Simulation summary

SevenNet-l3i5 (machine-learned potential) predicts that Co4GeSi3 (P21) (+2.4% uniaxial strain along [010]) has a V/N of 12.1 Å³ per atom.